Simulation summary

Q: What does PBEsol give for AgGeHgNaSSe3 [P1] ((010) biaxial strain, ε = +1%)?
A: The volume is 26 Å³ per atom.

Task: estimate the r2SCAN result for Ir5Mn [Cmmm].
Answer: volume 14 Å³ per atom